Task: estimate the r²SCAN result for Mn<sub>2</sub>NiZnC in P4/mmm, tetragonal.
Answer: calculated bandgap 0.00 eV

Task: estimate the GGA-PBE result for CsAlVF<sub>6</sub> in Imma, orthorhombic.
Answer: calculated direct gap E<sub>g</sub>^dir 1.10 eV

Task: estimate the r²SCAN result for Co<sub>3</sub>Ga<sub>3</sub>Ge in R3m, rhombohedral.
Answer: volume per atom 12.7 Å^3/atom

Q: What does r2SCAN fit to orders, mean field give for NiP<sub>3</sub>O<sub>9</sub> in P1, triclinic?
A: The mean-field T<sub>C</sub> from exchange constants fitted to the energies of magnetic configurations is 13 K.